Computed values

When C13H14CdCl2N2 (P2/c, monoclinic) is calculated with r2SCAN meta-GGA, the r2SCAN Eg w/o SOC is 3.13 eV.
We ran r2SCAN meta-GGA on C15H19ClN2OS (P-1, triclinic) and found that its r2SCAN Eg w/o SOC is 2.75 eV.
When LiAg2PS4 (I-42m, tetragonal) is calculated with r2SCAN meta-GGA, the r2SCAN Eg w/o SOC is 2.01 eV.
We ran r2SCAN meta-GGA on HgS (Pmmn, orthorhombic) and found that its r2SCAN Eg w/o SOC is 0.40 eV. Experiment gives HgS (α (trigonal)) a band gap of 2.0 eV.
When Ca3N2 (C2/m, monoclinic) is calculated with r2SCAN meta-GGA, the r2SCAN Eg w/o SOC is 1.92 eV. When Ca3N2 (α, anti-bixbyite, Ia-3) is measured, the band gap is 1.55 eV.
When Cs4RbK3F8 (R-3m, rhombohedral) is calculated with r2SCAN meta-GGA, the r2SCAN Eg w/o SOC is 6.34 eV.
We ran r2SCAN meta-GGA on LuAlO3 (I4/mcm, tetragonal) and found that its r2SCAN Eg w/o SOC is 4.55 eV.
We ran r2SCAN meta-GGA on PNF2 (Cmc21, orthorhombic) and found that its r2SCAN Eg w/o SOC is 6.62 eV.
When Sn4GeSe6 (Cc, monoclinic) is calculated with r2SCAN meta-GGA, the r2SCAN Eg w/o SOC is 0.81 eV.
When C2H2ClN3 (Pca21, orthorhombic) is calculated with r2SCAN meta-GGA, the r2SCAN Eg w/o SOC is 5.00 eV.
We ran r2SCAN meta-GGA on C13H11N (P21, monoclinic) and found that its r2SCAN Eg w/o SOC is 3.16 eV.
We ran r2SCAN meta-GGA on Rb2CdI2Cl2 (Ama2, orthorhombic) and found that its r2SCAN Eg w/o SOC is 3.95 eV.
We ran r2SCAN meta-GGA on KBiHgS3 (P21/m, monoclinic) and found that its r2SCAN Eg w/o SOC is 2.03 eV.
When C8H13N2O5P (Pc, monoclinic) is calculated with r2SCAN meta-GGA, the r2SCAN Eg w/o SOC is 3.49 eV.
We ran r2SCAN meta-GGA on K2BaCd2H8 (R-3m, rhombohedral) and found that its r2SCAN Eg w/o SOC is 3.84 eV.
When C13H11NSSe (P-1, triclinic) is calculated with r2SCAN meta-GGA, the r2SCAN Eg w/o SOC is 2.30 eV.
We ran r2SCAN meta-GGA on K5AlW6O22 (C2, monoclinic) and found that its r2SCAN Eg w/o SOC is 4.10 eV.
When Ac2GeAt2 (R-3m, rhombohedral) is calculated with r2SCAN meta-GGA, the r2SCAN Eg w/o SOC is 0.68 eV.
We ran r2SCAN meta-GGA on Sr4Bi6O19 (I23, cubic) and found that its r2SCAN Eg w/o SOC is 0.72 eV.
We ran r2SCAN meta-GGA on Cs2LaYSe4 (P2/m) and found that its r2SCAN Eg w/o SOC is 2.32 eV.
When BaGa2Br6 (R3, rhombohedral) is calculated with r2SCAN meta-GGA, the r2SCAN Eg w/o SOC is 3.63 eV.
We ran r2SCAN meta-GGA on Cd2Ta2O7 (Fd-3m, cubic) and found that its r2SCAN Eg w/o SOC is 2.65 eV. Experiment gives it a band gap of 3.35 eV.
We ran r2SCAN meta-GGA on La3InS6 (Cmc21, orthorhombic) and found that its r2SCAN Eg w/o SOC is 2.69 eV.
We ran r2SCAN meta-GGA on BaSi7N10 (Pc, monoclinic) and found that its r2SCAN Eg w/o SOC is 4.48 eV.